DFT results

According to PET-MAD-S 1.6 (machine-learned potential), the (110) face of tetragonal Sc5Ru4Rh [P4/mmm, tetragonal] (d_slab = 4.5 Å) has a surface energy γ of 2.00 J m-2. At the PET-OMat-S (machine-learned potential) level, the (101) face of tetragonal Zr4AuGe [P4/mcc, tetragonal] (d_slab = 4.2 Å) shows a surface energy γ of 1.49 J m-2. At the BLYP level, the (001) face of orthorhombic Sc2InN [Cmcm, orthorhombic] (d_slab = 11.2 Å) (remark: doubtful: it includes the strain energy of another functional's geometry) shows a surface energy γ of 0.62 J m-2. At the PBEsol level, the (11-20) face of rhombohedral RuIr3 [R-3m, rhombohedral] (d_slab = 8.1 Å) shows a surface energy γ of 3.38 J m-2. According to r2SCAN+rVV10, the (10-10) face of hexagonal Pd3Ni3Ge2Si [P-62m, hexagonal] (d_slab = 16.1 Å) (remark: doubtful: it includes the strain energy of another functional's geometry) has a surface energy γ of 1.88 J m-2. At the PET-OMat-S (machine-learned potential) level, the (100) surface of TiCoPtGa [I-4m2] (3.9 Å film) shows a surface energy γ of 1.84 J m-2. According to HSE06, the (001) face of cubic TaSn [P213, cubic] (d_slab = 13.5 Å) (remark: doubtful: it includes the strain energy of another functional's geometry) has a surface energy γ of 1.51 J m-2. According to r2SCAN, the (010) face of orthorhombic Sc2HfPd3Ge3 [Amm2, orthorhombic] (d_slab = 17.4 Å) has a surface energy γ of 1.77 J m-2. According to HSE06, the (100) face of orthorhombic BaMgAuGa2 [Imm2, orthorhombic] (d_slab = 8.9 Å) (remark: doubtful: it includes the strain energy of another functional's geometry) has a surface energy γ of 0.84 J m-2. At the PBEsol level, the (0001) surface of Pt3In [P63/mmc] (11.5 Å film) shows a surface energy γ of 1.55 J m-2. According to HSE06, the (111) face of cubic Ir3Rh [Pm-3m, cubic] (d_slab = 8.8 Å) (remark: doubtful: it includes the strain energy of another functional's geometry) has a surface energy γ of 2.62 J m-2. At the r2SCAN level, the (110) face of monoclinic FrCuAs [C2/m, monoclinic] (d_slab = 11.9 Å) shows a surface energy γ of 0.59 J m-2. At the PBEsol level, the (001) face of tetragonal GeSiO4 [P-421m, tetragonal] (d_slab = 16.7 Å) shows a surface energy γ of 2.60 J m-2. According to MS1, the (110) face of orthorhombic BaSrMgAs2 [Cmc21, orthorhombic] (d_slab = 13.1 Å) (remark: doubtful: it includes the strain energy of another functional's geometry) has a surface energy γ of 0.85 J m-2. At the vdW-DF3-opt2 level, the (001) face of monoclinic Zr2CoSi2 [C2/m, monoclinic] (d_slab = 8.2 Å) (remark: doubtful: it includes the strain energy of another functional's geometry) shows a surface energy γ of 2.22 J m-2. According to MACE-MPA-0 (machine-learned potential), the (101) face of tetragonal IrNiSn4 [P4/mmm, tetragonal] (d_slab = 14.5 Å) has a surface energy γ of 0.64 J m-2.